DFT results

crystal & space group & case & theory & remark & result & experimental value \\
\hline
fluorite cadmium(II) fluoride(111) slab & - & 12.7 Å film & DFT-PBE & - & valence band maximum below the vacuum level 8.27 eV & CdF2 (Fm-3m): ionisation energy 11.7 eV (photoemission threshold, UPS) \\
In2Ga3As3Sb2 & R3m & - & SevenNet-l3i5 (machine-learned potential) & - & polycrystalline shear modulus in the Voigt-Reuss-Hill approximation 17.60 GPa; Young's modulus (Voigt–Reuss–Hill average) 46.56 GPa; elastic stiffness coefficient c$_{11}$ 66.08 GPa; elastic stiffness coefficient c$_{12}$ 30.02 GPa; elastic stiffness coefficient c$_{13}$ 30.20 GPa; elastic stiffness coefficient c$_{33}$ 81.63 GPa & - \\
Hf2N2ClBr & R3m & sheet, 2 layers & DFT (LDA) & doubtful & valence band maximum below the vacuum level 6.29 eV & - \\
Cu$_{3}$Al$_{2}$ & C2/m, monoclinic & - & MACE-MPA-0 (machine-learned potential) & - & volume 13.0 Å³/atom & - \\
MgSbS$_{3}$ & - & 2D form & PBE+D3 & - & conduction band minimum below the vacuum level 4.87 eV & - \\
AlGaN$_{2}$ & P4/mmm, tetragonal & - & hybrid DFT (HSE06) & - & calculated VBM–CBM gap 2.53 eV & - \\
TaVO$_{5}$(010) slab & P2$_{1}$/m, monoclinic & 3.7 Å film & DFT-PBE & - & valence band maximum below the vacuum level 6.95 eV & - \\
α-tantalum hemicarbide(11-20) slab & P-3m1, trigonal & 6.2 Å film & DFT-PBE & doubtful: it includes the strain energy of another functional's geometry & specific surface energy 3.66 J m⁻² & - \\
CsKPt4Se6 & R3m & - & DFT (LDA) & doubtful: it includes the strain energy of another functional's geometry & enthalpy of mixing ΔH$_{mix}$ from the R-3m end members CsPt$_{2}$Se$_{3}$ and KPt$_{2}$Se$_{3}$ 7.356 meV per atom & - \\
Mg3P2 & Pn-3m & - & revPBE+D3 & - & calculated VBM–CBM gap 1.09 eV & Mg3P2 (Ia-3): band gap 1.6 eV (approximate value) \\
InLiO & P4/mmm, tetragonal & - & DFT-PBE & - & electronic density of states near the Fermi level (within about 0.2 eV) 0.160 states/eV per atom & - \\
CdZn$_{3}$S$_{4}$(11-20) slab & P3m1, trigonal & 5.9 Å film & DFT-PBE & - & conduction band minimum below the vacuum level 3.80 eV & - \\
CoPtGeSi & Pmc21 & - & PET-OMat-S (machine-learned potential) & - & bulk modulus B$_{0}$ 162 GPa & - \\
Hf$_{2}$GeSi$_{3}$ & C2, monoclinic & - & DFT-PBEsol & - & lattice parameter along the a axis 5.053 Å; b-axis length 8.600 Å; c lattice constant 5.116 Å; ρ 8.824 g/cm3; average nearest-neighbor distance 2.639 Å; β (conventional cell) 119.5 deg & - \\
tungsten disulphide (WS$_{2}$) & P6$_{3}$/mmc, hexagonal & Li$_{\mathrm{i}}^{0}$ center, 24-atom cell, W-rich & PBE+D3(BJ) & - & ΔE$_{f}$ -0.40 eV & - \\
sodium bisulfide (NaHS) & P2$_{1}$/m, monoclinic & V$_{\mathrm{Na}}^{0}$ center, 36-atom cell & DFT (r2SCAN) & - & mean outward displacement of first-shell atoms from the defect site -0.115 Å; largest atomic shift in the host crystal 0.541 Å & - \\
HT-clinoenstatite magnesium metasilicate(001) slab & - & 7.4 Å film & DFT-PBE & - & specific surface energy 1.38 J m⁻² & - \\
VPBr & P6$_{3}$mc, hexagonal & 2D form, 1 layer & DFT (LDA) & doubtful: it includes the strain energy of another functional's geometry & formation energy per atom -0.49 eV/atom & - \\
IrCuAl$_{4}$ & R-3m, rhombohedral & Fe$_{\mathrm{Ir}}$ center, 1 in 4 & DFT-PBE & - & substitution energy E$_{sub}$ 1.97 eV & - \\
GaAlO$_{3}$(10-11) slab & R-3, rhombohedral & 8.1 Å film & DFT-PBE & - & conduction band minimum below the vacuum level 4.38 eV & - \\
ilmenite LN & - & - & SevenNet-l3i5 (machine-learned potential) & - & formation energy per atom -2.46 eV/atom & LiNbO3 (hexagonal, R3c): formation enthalpy -1365.2 kJ/mol, or -2.8299 eV/atom (298 K) \\
rock-salt lead(II) selenide(110) slab & - & 8.6 Å film & DFT (r2SCAN) & - & specific surface energy 0.30 J m⁻² & - \\
Sb$_{4}$SeS$_{3}$Te$_{2}$ & Pm, monoclinic & - & PBE+D3(BJ) & - & volume 26.4 Å³/atom & - \\
Hg₃SSeTe (11-20) surface & P3m1 & 6.7 Å film & DFT-PBE & - & valence band maximum below the vacuum level 5.32 eV & - \\